First-principles data

Task: estimate the r2SCAN result for an In atom (neighbours O at 2.10, 2.16, 2.22, 2.23, 2.24 and 2.27 Å; nearest metal Zn at 3.09 Å; 5.0 Å from the defect) at an O vacancy (charge +1; the missing O was bonded to 2 In, 1 Ga and 1 Zn; nearest metals Ga at 1.9 Å, Zn at 2.0 Å, In at 2.2 Å, In at 2.3 Å and In at 3.7 Å) in a-InGaZnO<sub>4</sub> model prepared by cooling at 270 K/ps (remark: a learned potential made the glass; it may ionize in a larger cell; this form is never the stable one in HSE06).
Answer: atomic s spin population ρ<sub>s</sub> in the PAW sphere 0.008 electrons, p-orbital spin population in the atom's PAW sphere 0.003 electrons and l = 2 spin population in the atom's PAW augmentation sphere 0.001 electrons